DFT results

Ba₂RhCuZn₆ [Fm3̄m] by r²SCAN -> imaginary part of the interband dielectric function at 0.5 eV 37, imaginary part of the interband dielectric function at 0.75 eV 43, imaginary part of the interband dielectric function at 1 eV 14, imaginary part of the interband dielectric function at 1.25 eV 9.2, imaginary part of the interband dielectric function at 1.5 eV 12, imaginary part of the interband dielectric function at 2 eV 15
La₈Zn₂Si [C2/m] by r²SCAN -> imaginary part of the interband dielectric function at 3 eV 9.9, imaginary part of the interband dielectric function at 5 eV 4.4
Ca₃NTe [Pm3̄m] by r²SCAN -> imaginary part of the interband dielectric function at 0.5 eV 21, imaginary part of the interband dielectric function at 0.75 eV 14, imaginary part of the interband dielectric function at 1 eV 3.5, imaginary part of the interband dielectric function at 1.25 eV 1.8, imaginary part of the interband dielectric function at 1.5 eV 2.0, imaginary part of the interband dielectric function at 2 eV 1.2
Y2Zn2Ge3 [Cmcm] by r²SCAN -> imaginary part of the interband dielectric function at 3 eV 22, imaginary part of the interband dielectric function at 5 eV 7.9
CaYNi4Si4 [P4/mmm] by r²SCAN -> imaginary part of the interband dielectric function at 0.5 eV 66, imaginary part of the interband dielectric function at 0.75 eV 44, imaginary part of the interband dielectric function at 1 eV 28, imaginary part of the interband dielectric function at 1.25 eV 16, imaginary part of the interband dielectric function at 1.5 eV 12, imaginary part of the interband dielectric function at 2 eV 8.4
Zr₄Ga₂CN [P3̄m1] by r²SCAN -> imaginary part of the interband dielectric function at 0.5 eV 29, imaginary part of the interband dielectric function at 0.75 eV 29, imaginary part of the interband dielectric function at 1 eV 30, imaginary part of the interband dielectric function at 1.25 eV 25, imaginary part of the interband dielectric function at 1.5 eV 23, imaginary part of the interband dielectric function at 2 eV 21
CaScRh [P4/nmm] by r²SCAN -> imaginary part of the interband dielectric function at 3 eV 13, imaginary part of the interband dielectric function at 5 eV 5.3
Au₈Al₂Sn [C2/m] by r²SCAN -> imaginary part of the interband dielectric function at 3 eV 7.9, imaginary part of the interband dielectric function at 5 eV 4.7
La2Ni3AgSb4 [P-4m2] by r²SCAN -> imaginary part of the interband dielectric function at 3 eV 12, imaginary part of the interband dielectric function at 5 eV 8.8
Mg₃Ni₂Ge₃ [Cmcm] by r²SCAN -> imaginary part of the interband dielectric function at 0.5 eV 64, imaginary part of the interband dielectric function at 0.75 eV 50, imaginary part of the interband dielectric function at 1 eV 34, imaginary part of the interband dielectric function at 1.25 eV 22, imaginary part of the interband dielectric function at 1.5 eV 20, imaginary part of the interband dielectric function at 2 eV 17
SrAg3In [Cm] by r²SCAN -> imaginary part of the interband dielectric function at 3 eV 5.1, imaginary part of the interband dielectric function at 5 eV 3.8
Ti₂VIn [P4/mmm] by r²SCAN -> imaginary part of the interband dielectric function at 3 eV 20, imaginary part of the interband dielectric function at 5 eV 8.5
Ca₃Ir [Pnma] by r²SCAN -> imaginary part of the interband dielectric function at 0.5 eV 44, imaginary part of the interband dielectric function at 0.75 eV 30, imaginary part of the interband dielectric function at 1 eV 26, imaginary part of the interband dielectric function at 1.25 eV 22, imaginary part of the interband dielectric function at 1.5 eV 17, imaginary part of the interband dielectric function at 2 eV 13
TaMnCo₄ [F4̄3m] by r²SCAN -> imaginary part of the interband dielectric function at 0.5 eV 76, imaginary part of the interband dielectric function at 0.75 eV 77, imaginary part of the interband dielectric function at 1 eV 57, imaginary part of the interband dielectric function at 1.25 eV 42, imaginary part of the interband dielectric function at 1.5 eV 29, imaginary part of the interband dielectric function at 2 eV 28
Ca₈Al [I4/mmm] by r²SCAN -> imaginary part of the interband dielectric function at 3 eV 3.1, imaginary part of the interband dielectric function at 5 eV 2.2
La3Ir3Si7 [Amm2] by r²SCAN -> imaginary part of the interband dielectric function at 3 eV 13, imaginary part of the interband dielectric function at 5 eV 9.5